Computed values

r²SCAN predicts that Ba2HfTiO6 (P4mm) (remark: signs depend on the cell's orientation) has a second-harmonic coefficient (d31) of -4.48 pm/V and a second-harmonic coefficient (d33) of -1.78 pm/V.

r²SCAN predicts that RhSbS3 (Pnma) (at 600 K) has a lattice thermal conductivity of 2.5 W/(m K), an isotopically pure lattice thermal conductivity of 2.5 W/(m K), a lattice thermal conductivity in 100 nm grains of 2.0 W/(m K), a lattice thermal diffusivity of 1.2 mm²/s, an isochoric heat capacity of 2.01 MJ/(m³ K) and a heat capacity weighted anharmonic linewidth percent of frequency of 2.7.

HSE predicts that CaH2P4O12 (P21/c) has an electronic permittivity of 2.28, a refractive index of 1.51, a birefringence of 0.029, a reflectance below the gap of 0.041 and an electronic polarisability of 17.5 Å³ per formula unit.

r2SCAN + spin-orbit coupling gives mobile holes (h⁺) in Ge5SeS4 (C2/m) (remark: The undoped crystal's own electrons and holes change the coefficient by 10 μV/K or more up to 10¹⁸ per cm³ at 300 K, up to 10¹⁹ at 600 K and up to 10¹⁹ at 900 K, and the second set's often at heavier doping and lower temperature too. Those values hang on the gap, and on giving electrons and holes the same relaxation time. r2SCAN usually makes a gap too narrow. HSE06 gives these bands a gap of 0.14 eV) a Seebeck coefficient at 300 K (doping 1e+18 per cm³) of 86 μV/K, a Seebeck coefficient at 300 K (doping 1e+19 per cm³) of 86 μV/K and a Seebeck coefficient at 300 K (doping 1e+20 per cm³) of 37 μV/K.

r2SCAN and HSE06 predicts that Ba2CaCuGa2F14 (C2/c) has a static dielectric constant of 9.1.

r²SCAN gives Rb2LiPO4 (Cmc21) a largest Pockels coefficient of 1.45 pm/V, a largest n3r of 5.54 pm/V and a largest n3r over the permittivity along the field of 0.89 pm/V.

PBEsol on HSE06 bands gives conduction electrons in HfSiO4 (I41/amd) a highest phonon energy of 138 meV.

r2SCAN+rVV10 predicts that BiScSe3 (P21/m) (at 300 K) has a median speed (heat carriers along the worst direction) of 1.0 km/s and a median lifetime (heat carriers along the worst direction) of 34 ps.